Compound; Space group; Case; Functional; Result
rhombohedral HgZnSe2; R3m; substitutional gallium on the mercury site, -1% biaxial strain in the (0001) plane (cubic {111}), 25% Ga substitution; PBEsol; "a-axis lattice constant 4.108 Å; average distance from the dopant site to its 4 nearest neighbors 2.512 Å; volume change per atom -0.068 %"
GaAlAsSb; P3m1; -; PBE; "a-axis lattice constant 4.235 Å; lattice parameter c 6.956 Å"